hexagonal Tc(10-11) deposited on orthorhombic HfSi(210)
functional: r²SCAN+rVV10
work of separation: 4.74 J/m²
shortest distance across: 2.42 Å
contact potential: 0.750 eV